Calculated properties

When MgGa2SeSTe2 in P1, triclinic is calculated with DFT-r2SCAN, the lowest q = 0 optical phonon frequency ν_opt (minus sign if imaginary) is 63.55 cm⁻¹, the average electronic part of the relative permittivity is 6.518 and the isotropically averaged refractive index n(λ → ∞) is 2.553.

When Pb3S2Se in I4/mmm, tetragonal (under 2 GPa pressure) is calculated with WC, the calculated bandgap energy is 0.1 eV.